Y2Pd2Zn15 [R-3m] was studied in DFT-r2SCAN, where its resistivity × MFP, worst axis equals 20.0 ×10⁻¹⁶ Ω m².